| formula | space group | method | result |
|---|---|---|---|
| YSc2Se | Cmcm | r²SCAN | mean Bader charge (Y) 1.04 e; mean Bader charge (Sc) 0.38 e; mean Bader charge (Se) -1.79 e |
| Sn3Se2S2 | C2/m | r²SCAN+rVV10 | mean Bader charge (Sn) 1.15 e; mean Bader charge (Se) -0.79 e; mean Bader charge (S) -0.94 e |
| Zn2Ga5Al4 | P-1 | r²SCAN | mean Bader charge (Zn) -0.20 e; mean Bader charge (Ga) -0.37 e; mean Bader charge (Al) 0.56 e |
| Ba3Sc2O6 | I4/mmm | r²SCAN | mean Bader charge (Ba) 1.53 e; mean Bader charge (Sc) 1.99 e; mean Bader charge (O) -1.43 e |
| Mn2Cu | P-1 | r²SCAN | mean Bader charge (Mn) 0.29 e; mean Bader charge (Cu) -0.58 e |
| LiPr(SO4)2 | P2_1/c | r²SCAN | mean Bader charge (Li) 0.91 e; mean Bader charge (Pr) 2.41 e; mean Bader charge (S) 4.11 e; mean Bader charge (O) -1.44 e |
| BaSbSe2F | P-1 | r²SCAN+rVV10 | mean Bader charge (Ba) 1.60 e; mean Bader charge (Sb) 0.96 e; mean Bader charge (Se) -0.85 e; mean Bader charge (F) -0.86 e |
| Mg2SiO4 | Cmc21 | r²SCAN | mean Bader charge (Mg) 1.76 e; mean Bader charge (Si) 3.30 e; mean Bader charge (O) -1.70 e |
| Tb2Ni12As7 | P-6 | r²SCAN | mean Bader charge (Tb) 1.60 e; mean Bader charge (Ni) 0.04 e; mean Bader charge (As) -0.52 e |
| CaCrO3 | C2/c | r²SCAN+U | mean Bader charge (Ca) 1.61 e; mean Bader charge (Cr) 2.09 e; mean Bader charge (O) -1.23 e |
| NaHg2InS4 | I-42m | r²SCAN+rVV10 | mean Bader charge (Na) 0.85 e; mean Bader charge (Hg) 0.59 e; mean Bader charge (In) 1.35 e; mean Bader charge (S) -0.85 e |
| Rh5Zn6 | Immm | r²SCAN | mean Bader charge (Rh) -0.52 e; mean Bader charge (Zn) 0.43 e |
| TaNbCAs | P6_3mc | r²SCAN | mean Bader charge (Ta) 1.64 e; mean Bader charge (Nb) 1.47 e; mean Bader charge (C) -1.94 e; mean Bader charge (As) -1.17 e |
| Ca2Zn17 | R-3m | r²SCAN | mean Bader charge (Ca) 1.35 e; mean Bader charge (Zn) -0.16 e |
| Au2Zn7 | P-3m1 | r²SCAN | mean Bader charge (Au) -0.94 e; mean Bader charge (Zn) 0.27 e |
| Y3Cu4Ge2 | P-62m | r²SCAN | mean Bader charge (Y) 1.64 e; mean Bader charge (Cu) -0.48 e; mean Bader charge (Ge) -1.50 e |